First-principles data

formula & symmetry & system & functional & remark & result & experiment \\
\hline
tetragonal Na$_{2}$ZnO$_{2}$ & I4/mmm, No. 139 & - & LDA & - & formation enthalpy -1.53 eV atom⁻¹ & Na2ZnO2 (phase not stated): formation enthalpy = -188 kcal/mol (298 K) \\
tetragonal ordered Ga$_{0.8}$Al$_{0.2}$Sb & I$\bar{4}$, No. 82 & - & PET-OMAD-S (machine-learned potential) & - & lowest zone-center optical phonon frequency (negative if imaginary) 64.41 cm-1 & - \\
cubic Ag$_{3}$PS$_{4}$ & P$\bar{4}$3m, No. 215 & ε$_{biax}$ = +0.5% in the (111) plane & PBEsol & without LO-TO splitting & maximum zone-center phonon frequency (no LO-TO splitting) 462 cm-1 & - \\
tetragonal Ta$_{2}$Ge & I4/mmm, No. 139 & - & PBEsol & without LO-TO splitting & maximum zone-center phonon frequency (no LO-TO splitting) 197 cm-1 & - \\
tetragonal SrPb$_{4}$ & I4/mmm, No. 139 & - & PET-MAD-S 1.6 (machine-learned potential) & - & cell volume per atom 35.9 Å³/atom & - \\
Rh2CuAl3 & Cmmm & - & HISS & - & lowest zone-center optical phonon frequency (negative if imaginary) 76.21 cm-1 & - \\
trigonal W$_{2}$Si & P$\bar{3}$m1, No. 164 & - & r²SCAN & - & ρ 14.80 g/cm^3; mean distance to the closest neighbouring atom 2.665 Å; cell length a 4.347 Å; lattice parameter c 2.713 Å; mean distance between the silicon site and the 14 closest atoms 2.857 Å & - \\
cubic K$_{2}$ScO$_{6}$Cl & Fm$\bar{3}$m, No. 225 & - & HSE06 & - & cell volume per atom 11.0 Å³/atom & - \\
monoclinic ordered BeSnP$_{1.5}$As$_{0.5}$ & C2, No. 5 & ε$_{biax}$ = -1.2% in the (001) plane & SevenNet-0+D3(BJ) (machine-learned potential) & - & cell volume per atom 19.7 Å³/atom & - \\
rhombohedral Zr$_{2}$VAl$_{3}$ & R$\bar{3}$m, No. 166 & - & PBEsol & - & polycrystalline shear wave velocity 4.095 km s⁻¹; Debye temperature (elastic) 522.4 K & - \\
trigonal Na$_{3}$IF$_{2}$ & P$\bar{3}$m1, No. 164 & - & HSE06 & - & cell volume per atom 18.9 Å³/atom & - \\
orthorhombic Hf$_{2}$ZrGa$_{3}$Al$_{6}$ & Fmmm, No. 69 & at 4 gigapascals & WC & - & theoretical band gap E$_{g}$ 0.00 eV & - \\
triclinic CaAlGa$_{3}$O$_{7}$ & P1, No. 1 & under uniaxial strain of +2% in the [010] direction, other dimensions fixed & r²SCAN & without LO-TO splitting & maximum zone-center phonon frequency (no LO-TO splitting) 864 cm-1 & - \\
monoclinic La$_{4}$Se$_{3}$SCl$_{4}$ & Pm, No. 6 & - & r²SCAN & - & cell length a 7.600 Å; b lattice parameter 4.348 Å; lattice parameter c 9.114 Å; ρ 5.329 g/cm^3; mean distance to the closest neighbouring atom 2.963 Å; cell angle beta (conventional cell) 90.22 degrees & - \\
triclinic BiSb$_{3}$Nb$_{4}$O$_{16}$ & P1, No. 1 & - & HSE06 & - & theoretical band gap E$_{g}$ 3.50 eV & - \\
post-perovskite MgGeO3 & Cmcm & - & HSE06 & - & max. Γ phonon freq. (computed cell) 764.5 cm-1 & - \\
NbWAsP & Imm2 & - & PBEsol & without LO-TO splitting & maximum zone-center phonon frequency (no LO-TO splitting) 413 cm-1 & - \\
MAX-phase Zr$_{2}$GaC & - & - & PBEsol & - & polycrystalline shear wave velocity 3.776 km s⁻¹; Debye temperature (elastic) 487.6 K & - \\
Zr4RuRh & P4/mmm & - & r²SCAN & - & near-Fermi-level density of states (DOS, window half-width ≈ 0.2 eV) 0.740 states/eV per atom; unscreened plasma energy averaged over polarisation directions 3.810 eV; Drude ħω_p (ab-plane component) 4.274 eV; Drude plasma frequency for light polarized along c 2.650 eV; product of resistivity and electron mean free path, averaged over directions 14.02 10⁻¹⁶ Ω m²; resistivity–mean free path product in the basal plane 11.27 10⁻¹⁶ Ω m² & - \\
orthorhombic Sc$_{6}$Zn$_{2}$HgAl$_{3}$ & Cmmm, No. 65 & - & SOGGA & - & formation enthalpy -0.44 eV atom⁻¹ & - \\
rhombohedral Pb$_{3}$Sn$_{2}$S$_{4}$Se & R3m, No. 160 & - & PBEsol & - & formation enthalpy -0.52 eV atom⁻¹ & - \\
Cs3Ag2Cl2Br3 & I4/mmm & +2% uniaxial strain along [110] & PBEsol & - & theoretical band gap E$_{g}$ 2.01 eV & - \\
rhombohedral NbBS & R$\bar{3}$m, No. 166 & - & LDA & - & theoretical band gap E$_{g}$ 0.00 eV & - \\
hexagonal CsCdSb & P6$_{3}$/mmc, No. 194 & - & r²SCAN & - & cell volume per atom 40.9 Å³/atom & - \\
SrMg2Bi2 & I4/mmm & +2% biaxial strain in the (001) plane & PBEsol+D3 & - & lowest zone-center optical phonon frequency (negative if imaginary) 54.75 cm-1 & - \\
orthorhombic Au$_{3}$Zn$_{2}$Al & Cmmm, No. 65 & at 7.5 gigapascals & TASK & - & near-Fermi-level density of states (DOS, window half-width ≈ 0.2 eV) 0.201 states/eV per atom & - \\
monoclinic TaV$_{2}$N & C2/m, No. 12 & - & HISS & - & near-Fermi-level density of states (DOS, window half-width ≈ 0.2 eV) 0.295 states/eV per atom; Fermi-surface average of v$_{F}$ 4.337 10⁵ m/s & - \\
monoclinic MgNb$_{2}$O$_{2}$F$_{8}$ & C2/m, No. 12 & - & HSE06+D3(BJ) & - & formation enthalpy -3.15 eV atom⁻¹ & - \\
tetragonal LaYCu$_{2}$O$_{2}$Te$_{2}$ & P4mm, No. 99 & - & PBEsol & - & cell volume per atom 18.8 Å³/atom & - \\
monoclinic Hf$_{2}$PTe$_{2}$ & C2/m, No. 12 & - & rVV10 & - & cell volume per atom 25.4 Å³/atom & - \\
monoclinic ordered Mg$_{0.5}$Cd$_{0.25}$Zn$_{0.25}$Se$_{0.5}$S$_{0.5}$ & Cm, No. 8 & - & r²SCAN & doubtful & harmonic mean of the directional hole effective masses 0.632 m_0 & - \\
wurtzite ZnS & P63mc & -2.4% uniaxial strain along [11-20], other dimensions held & DD-RSH-CAM & - & theoretical band gap E$_{g}$ 4.03 eV & unstrained ZnS (2H, P63mc): band gap = 3.91 eV (2 K, gap at Gamma) \\